r2SCAN+D3(BJ) gives the tantalum tungsten selenide TaW₃Se₈ [P6̄m2, no. 187] (+2% uniaxial strain parallel to [112̄0]) a c-axis length of 25.94 Å, a density of 8.916 g cm⁻³, a mean nearest-neighbour distance of 2.539 Å, a minimum distance from W to its nearest neighbors of 2.531 Å, a d_max from W to its first coordination shell of 2.549 Å and a strain averaged over the two transverse directions of -0.384 %.